C4H6ClLiN2 in No. 29 / r²SCAN+rVV10 shifted to the HSE06 gap / refractive index at 589 nm (along a): 1.56 / refractive index at 589 nm (along b): 1.68 / refractive index at 589 nm (along c): 1.48
Sr2PtO4 in No. 55 / r²SCAN+SOC / valence spin splitting: 0.00 meV / valence spin splitting coefficient α: 0.00 eV Å / conduction spin splitting: 0.00 meV / conduction spin splitting coefficient α: 0.00 eV Å
Ca3Cu2Zn7 in No. 166 / r2SCAN / interband ε2 (3 eV): 4.4 / interband ε2 (5 eV): 5.1
Ca2BiPdO6 in No. 14 / r2SCAN / plasma frequency: 2.16 eV / rms Fermi velocity: 3.17 ×10⁵ m/s / resistivity times mean free path: 34.1 ×10⁻¹⁶ Ω m² / lowest plasma frequency: 1.94 eV / highest plasma frequency: 2.27 eV / resistivity times mean free path along best axis: 30.8 ×10⁻¹⁶ Ω m²
Pd2Pt5Al in No. 55 / r2SCAN / interband ε2 (0.5 eV): 153 / interband ε2 (0.75 eV): 92 / interband ε2 (1 eV): 76 / interband ε2 (1.25 eV): 52 / interband ε2 (1.5 eV): 36 / interband ε2 (2 eV): 24
CuAu7 in Fm-3m / r2SCAN / permittivity at 633 nm (ε1): -8.9 / permittivity at 633 nm (ε2): 3.2
Ti2NbGe2 in No. 127 / r2SCAN / formation energy: -0.68 eV/atom
WMn2B4 in No. 71 / r2SCAN / magnetisation: 0.82 T / spin polarisation at Fermi level: -29 %